DFT results

crystal	space group	system	method	DOS near EF (about ±0.2 eV) [states/eV per atom]
rhombohedral Ni3Se2	R32	(0001) surface, 4.7 Å film	r2SCAN	1.345